Simulation summary

| formula | functional | RPA formation energy per Mg atom [eV] |
|---|---|---|
| Heusler MgNi2In | derived from the RPA on formation and cohesion (on PBEsol's orbitals) | -0.87 |